LDA gives Zr2N2O in I4/mmm, #139 (+3% biaxial strain in the (100) plane) an energy relative to the unstrained cell of 18.37 meV/atom and a mean in-plane stress, positive in tension of 5.994 GPa. PBEsol gives enargite-type copper selenophosphate (-1% biaxial strain in the (001) plane) an energy relative to the unstrained cell of 1.869 meV/atom and a mean in-plane stress, positive in tension of -1.436 GPa. r2SCAN+rVV10 gives Sn5S7 in P-3m1 (+0.8% biaxial strain in the (0001) plane) (remark: doubtful) an energy relative to the unstrained cell of 1.066 meV/atom. PBEsol gives a nanosheet of TiSSe (+2% uniaxial strain in its plane, at right angles to a shortest lattice vector) an energy relative to the unstrained cell of 2.474 meV/atom and a uniaxial stress, positive in tension of 1.410 N/m. PET-OMat-S (machine-learned potential) gives FeTi2Si2 in P4/mbm, #127 (+1.5% biaxial strain in the (100) plane, other dimensions held) an energy relative to the unstrained cell of 6.599 meV/atom and a mean in-plane stress, positive in tension of 4.938 GPa. BEEF-vdW predicts that Cu2ZnSnS4 in I-42m (+2.25% uniaxial strain along [110], other dimensions held) has an energy relative to the unstrained cell of 3.283 meV/atom and a uniaxial stress, positive in tension of 2.347 GPa. EAM (force field) gives Mo6Co7 mu phase (+0.8% uniaxial strain along [0001]) an energy relative to the unstrained cell of 0.544 meV/atom and a uniaxial stress, positive in tension of 1.590 GPa. r2SCAN+D3(BJ) gives RuO4 (ruthenium tetroxide) in C2/c, #15 (+1% biaxial strain in the (001) plane) an energy relative to the unstrained cell of -0.003 meV/atom and a mean in-plane stress, positive in tension of 0.318 GPa.